Calculated properties

ReNiB₂ (rhenium nickel boride) (Amm2, No. 38) / TM / volume 9.0 Å³/atom
Cd-Zn compound CdZn₈ (I4/mmm, No. 139) / DFT-PBEsol / volume 15.0 Å³/atom
Ba₃Ti₂SnO₉ (barium titanium tin oxide) (P3̄m1, No. 164) / DFT-r2SCAN / volume 13.2 Å³/atom
As₂B₃GaPSb (Cm, No. 8) / DFT-HSE06 / volume 16.3 Å³/atom